DFT results

formula, space group, system, method, remark, result
reaction Mo((CH3)3CN)2(N(CH3)2)2* → Mo(CH3C(CH2)(CH3)N)((CH3)3CN)(N(CH3)2)2* + H* on Mo(321), -, -, RPBE//rev-vdW-DF2, -, "forward barrier E_a,fwd, referenced to the adsorbed reactant 0.60 eV; E_TS relative to the gas-phase reactant -0.15 eV"
the gas-phase dissociative ionization e⁻ + Ti(vinyl)Cl3 → Ti(vinyl)Cl2⁺ + Cl + 2 e⁻, -, -, B2GP-PLYP-D3(BJ)//ωB97X-D3(BJ), not checked against measurements, "E_th (thermochemical, 0 K) 11.87 eV"
F-precovered Rh(111) (13.9 F per nm²) with adsorbed NH, -, surface cell area 1.01 nm², rev-vdW-DF2, this method missed its lab check on clean surfaces, ΔE_form (ref. NH₃(g) and H₂(g)) 1.25 eV; shift in adsorption energy vs. the clean surface (positive if weaker) 1.50 eV
amorphous Ga-Zn oxide (Ga:Zn = 1:5), -, "Zn atom (bonded to 4 O; 2.74 Å from the defect) at an O vacancy (charge +2; the missing O was bonded to 1 Ga and 2 Zn; nearest metals Zn at 2.3 Å, Zn at 2.6 Å, Zn at 2.7 Å, Zn at 2.7 Å and Ga at 3.1 Å)", LAK on r²SCAN geometries, such values missed their lab check; a learned potential made the glass; includes a lasting rearrangement of the glass, electric quadrupole interaction constant C_Q(⁶⁷Zn) 16.2 MHz
one additional H atom incorporated in an amorphous Ta₃₆Si₁₄N₅₀ matrix, -, mean value for the set of cells, r²SCAN on a learned potential's geometries, "a learned potential made the glass; too high, as those sites weren't relaxed in DFT", median energy of its other sites above the most stable 1.42 eV
Cu (copper), "Fm-3m, cubic", "cleavage along a (111) plane doped with In at Cu sites, 1 In per 4 primitive in-plane unit cells (planar density 4.52 × 10¹⁴ cm⁻²), electrically neutral cell, fracture plane between layers initially 2.06 Å apart", RPBE on rescaled r²SCAN geometries, the same calculation in r2SCAN missed its lab check, segregation energy per In atom from the bulk to the relaxed fracture surface (negative for an embrittler) -1.07 eV; relative change in relaxed W_sep vs. the pure crystal -33.0 %
O vacancy near the amorphous Al₂O₃/amorphous SiO₂ interface, -, "site in the amorphous Al₂O₃ film, 4.4 Å off interface 1, CN = 3 (Al)", r2SCAN, one site in one model; includes a wider rearrangement of the stack; not converged with the cell's size; a lower structure may be missing; the same calculation in HSE06 missed its lab check, defect effective U parameter centered on charge state +1 -0.21 eV
m-HfO₂(-111) fluorinated to 18.3 F atoms/nm², -, "one impact of a neutral 15 eV Ar atom, normal incidence, impact parameters 1.14 Å to F (1.0 Å above the surface) and 1.30 Å to Hf (0.5 Å below), slab at 0 K, depth measured from the topmost host atom, positive inward", r²SCAN molecular dynamics, "one trajectory, not a mean", projectile depth at 82.1 fs -1.14 angstrom; projectile depth at 127.1 fs -2.32 angstrom; projectile depth at 145.1 fs -2.90 angstrom; projectile depth at 163.1 fs -3.48 angstrom; projectile depth at 199.1 fs -4.67 angstrom
FeB-type titanium monosilicide, "Pnma, orthorhombic", -, RPBE, not checked against measurements, "specific Sharvin conductance, (111) plane 0.243 ×10¹⁵ S/m²; direction-averaged specific Sharvin conductance 0.240 ×10¹⁵ S/m²"
mono-F-terminated Si(100)-(2×1) (one F bonded to each dimer atom), -, "etch step F(g) → F (on its neighbour Si), with the surface's Si-Si parted (the first reaction of F• near the Si-Si back bond of (*Si)2(*SiF)SiF), 1.18 nm² surface cell", RPBE//r²SCAN+rVV10, not checked against measurements, reaction energy from the separated reactants to the product -3.03 eV
YAl₃N₄, "Cm, monoclinic", "Mn substitutional on Y, alloy with an ordered atomic arrangement", r2SCAN, -, d_NN(Mn–N) at q = -1 2.02 angstrom; off-center displacement of Mn (charge state -1) 0.06 angstrom
beta-Si3N4, P63/m, "interstitial S, in the lowest form on its migration path", r2SCAN, a rival form or path lies close; not checked against measurements, "lowest principal elastic dipole moment at charge -2 and E_F = E_v (positive sign: defect expands the lattice) 3.6 eV; middle eigenvalue of the elastic dipole tensor, charge state -2, E_F at the valence band maximum (positive for lattice expansion) 3.6 eV; highest principal component of the elastic dipole tensor, P_max (charge state -2, Fermi level at the valence band maximum, positive for expansion of the host) 9.2 eV"